Calculated properties

1. LaMg3Sn2 (space group C2/m): r2SCAN absorption of a small sphere in water (400 to 700 nm) 12 μm²/μm³, absorption of a small sphere in water (700 to 1350 nm) 5.0 μm²/μm³
2. K2RbTe3 (space group Cmcm): r2SCAN+rVV10 colour CIELAB (L*) 61, colour CIELAB (a*) 5, colour CIELAB (b*) 22, colour CIELAB (C*) 23
3. Mg4Pd2In3 (space group C2/m): r2SCAN bulk modulus 66 GPa
4. In5Mg4Pt2 (space group P2/m): r2SCAN shear modulus 24.1 GPa, Young's modulus 63.5 GPa, Poisson ratio 0.32, density 7.63 g/cm³, hydrostatic bulk modulus 55.8 GPa, universal anisotropy index 0.60
5. Au5CaPd6 (space group Immm): r2SCAN states at the Fermi level per eV per atom of its element (Ca 3d) 0.10, states at the Fermi level per eV per atom of its element (Pd 4d) 0.29, states at the Fermi level per eV per atom of its element (Au 5d) 0.13
6. Cs2Pb3 (space group C2/c): r2SCAN shifted to the HSE06 gap refractive index at 589 nm (at 7° from c) 3.45, refractive index at 589 nm (nearly perpendicular to the bc plane) 2.99, refractive index at 589 nm (along b) 4.12
7. Na (space group P63/mmc): r2SCAN permittivity at 633 nm (ε1) -8.6, permittivity at 633 nm (ε2) 0.58
8. Li2MnV(PO4)2(OH)2 (space group P-1): r2SCAN+U magnetic moment 0.0 μB/atom
9. Rh4Sc (space group I4/m): r2SCAN field gradient Vzz (Sc) 0.39 ×10²¹ V/m², field gradient's asymmetry (Sc) 0.00, quadrupole coupling size (Sc) 2.10 MHz, highest NQR line (Sc) 0.449 MHz, field gradient Vzz (Rh) 2.26 ×10²¹ V/m², field gradient's asymmetry (Rh) 0.62
10. CrPd5Pt2 (space group Pbam): r2SCAN largest spin moment within a sphere 3.12 μB, best other order less best altermagnet -52 meV per magnetic atom
11. TiZr (space group Pmc21): r2SCAN unscreened plasma energy of free electrons 2.12 eV, least unscreened plasma energy over polarisations 1.59 eV, lowest plasmon 9.42 eV, plasmonic quality −ε1/ε2 at 633 nm 0.06, sunlight absorbed by an opaque piece 37 %, daylight through a 10 nm film 16 %
12. Ni2RhPtSi2 (space group P4mm): r2SCAN reflectance (450 nm) 49 %, reflectance (550 nm) 51 %, reflectance (633 nm) 51 %, reflectance (650 nm) 52 %
13. CaCl6Cs2Hg (space group Fm-3m): r2SCAN+SOC valence spin splitting 0.00 meV, valence spin splitting coefficient α 0.00 eV Å, conduction spin splitting 0.00 meV, conduction spin splitting coefficient α 0.00 eV Å
14. Mg2P2Ru5Si (space group P4/mbm), 99Ru Mössbauer spectroscopy: r2SCAN mean isomer shift against Ru metal -0.50 mm/s
15. AuGa2Pd8 (space group Immm): r2SCAN field gradient Vzz (Ga) -3.18 ×10²¹ V/m², field gradient's asymmetry (Ga) 0.45, quadrupole coupling size (Ga) 13.2 MHz, highest NQR line (Ga) 6.80 MHz
16. Au2InPd5 (space group I4/mmm): r2SCAN states at Fermi level with spin-orbit coupling 0.50 per eV per atom